r2SCAN gives orthorhombic Ag₂Au₃Sn (space group #65) an atomic volume of 18.4 Å3/atom.
r2SCAN predicts that Au3AlSn (space group C2/m) has an imaginary part of the interband dielectric function at 0.5 eV of 110, an imaginary part of the interband dielectric function at 0.75 eV of 74, an imaginary part of the interband dielectric function at 1 eV of 51, an imaginary part of the interband dielectric function at 1.25 eV of 37, an imaginary part of the interband dielectric function at 1.5 eV of 29 and an imaginary part of the interband dielectric function at 2 eV of 16.
r2SCAN gives monoclinic K₂(HCO₃)F·H₂O (space group #11) a hole effective mass along [100] of 5.3 m0.
r2SCAN gives Y2AlGe2 (space group P4/mbm) a formation enthalpy of -0.80 eV atom⁻¹.
r²SCAN+rVV10 gives monoclinic C₁₂H₈CoCuN₈O₄ (space group #15) a magnetic moment per atom of 0.12 μB per atom.
r2SCAN predicts that GdCu2In (space group Fm-3m) has a wavelength of the reflectance dip of 460 nm and a dip reflectivity R_dip of 34 %.
r2SCAN gives tetragonal Ni₂AuGa₂ (space group #127) an atomic volume of 13.3 Å3/atom.
r²SCAN+rVV10 predicts that monoclinic CaLa₂Se₄ (space group #10) has an E above hull of 125 meV per atom, a cohesive energy per atom of 5.29 eV atom⁻¹ and a calculated density of 4.80 g cm⁻³.
r2SCAN gives monoclinic CuAu₃ZnGa (space group #11) a V_zz(Cu) of -1.10 ×10²¹ V/m², a copper electric field gradient (EFG) asymmetry parameter of 0.59, a size of the Cu NMR quadrupolar coupling C_Q of 5.86 MHz, a highest nuclear quadrupole resonance frequency of copper of 3.10 MHz, a V_zz(Zn) of 2.39 ×10²¹ V/m² and a zinc electric field gradient (EFG) asymmetry parameter of 0.19.
r2SCAN predicts that orthorhombic Ti₂BC (space group #63) has a shortest B–B distance of 1.80 angstrom and a minimum titanium–carbon bond distance d_min of 2.07 angstrom.
r2SCAN gives orthorhombic Sr₃AgF₇ (space group #63) a minimum silver–fluorine bond distance d_min of 2.30 angstrom and a minimum strontium–fluorine bond distance d_min of 2.40 angstrom.
r2SCAN gives trigonal SrYb(OH)₂Cl₂ (space group #156) a calculated minimum vertical gap between the valence and conduction bands of 0.32 eV and a calculated band gap in the presence of spin-orbit coupling of 0.00 eV.
r2SCAN gives Ca4PdAg2 (space group R-3m) an imaginary part of the interband dielectric function at 0.5 eV of 77, an imaginary part of the interband dielectric function at 0.75 eV of 81, an imaginary part of the interband dielectric function at 1 eV of 38, an imaginary part of the interband dielectric function at 1.25 eV of 16, an imaginary part of the interband dielectric function at 1.5 eV of 10 and an imaginary part of the interband dielectric function at 2 eV of 7.5.
r2SCAN predicts that orthorhombic Sr₂IrAuAl₄ (space group #38) has an atomic volume of 22.7 Å3/atom.
r2SCAN gives AuSn (space group I4/mmm) a total DOS at the Fermi energy calculated with SOC of 0.46 per eV per atom.
r2SCAN gives cubic TiPdZnIn (space group #216) a volume-specific absorption cross-section σ_abs/V of a small sphere in H₂O (400–700 nm) of 11 μm²/μm³ and a volume-specific absorption cross-section σ_abs/V of a small sphere in H₂O (700–1350 nm) of 5.8 μm²/μm³.
r²SCAN+rVV10 predicts that orthorhombic Ba(OH)I (space group #62) has a DOS effective mass m_d* of the conduction band of 0.78 m0, an effective density of states in the conduction band at room temperature of 1.7e+19 cm⁻³, an E_CB2 − E_CB1 of 0.03 eV, a hole effective mass of 1.8 m0, a valence-band density-of-states effective mass of 4.1 m0 and an effective density of states at the valence band edge at room temperature of 2.1e+20 cm⁻³.
r²SCAN+rVV10 predicts that orthorhombic Cs₂ZrSe₃ (space group #63) has a compression modulus of 23 GPa.
r2SCAN gives rhombohedral K₂Sn(OH)₆ (space group #148) a DOS effective mass m_d* of the conduction band of 0.43 m0, an effective density of states in the conduction band at room temperature of 7.2e+18 cm⁻³, an E_CB2 − E_CB1 of 3.62 eV, a hole effective mass of 6.4 m0, a valence-band density-of-states effective mass of 13 m0 and an effective density of states at the valence band edge at room temperature of 1.2e+21 cm⁻³.
r2SCAN gives orthorhombic V₆Ge₅ (space group #72) a μ_0M_s of 0.072 T and a spin polarisation at the Fermi level of 14 %.
r2SCAN gives hexagonal Sc₃Mo₂Si₃ (space group #193) a shortest Mo–Mo distance of 2.63 angstrom and a minimum scandium–silicon bond distance d_min of 2.69 angstrom.
r²SCAN+rVV10 gives monoclinic CdPSe₂S (space group #12) an occupation n_4d per Cd atom of 10, a normalized first moment of the occupied Cd 4d projected density of states about the VBM of -8.15 eV, an occupation n_3p per P atom of 3.0, an occupation n_4p per Se atom of 4.6, a normalized first moment of the occupied Se 4p projected density of states about the VBM of -2.43 eV and an occupation n_3p per S atom of 4.7.
r²SCAN+U+rVV10 gives CsFeH3CP2O10 (space group P21/c) a minimum hydrogen–oxygen bond distance d_min of 0.99 angstrom, a minimum carbon–oxygen bond distance d_min of 1.25 angstrom, a minimum phosphorus–oxygen bond distance d_min of 1.51 angstrom, a minimum iron–oxygen bond distance d_min of 1.94 angstrom and a minimum cesium–oxygen bond distance d_min of 3.03 angstrom.
r2SCAN predicts that tetragonal Tl₃BeF₅ (space group #140) has a ΔE(VB1–VB2) of 0.00 eV.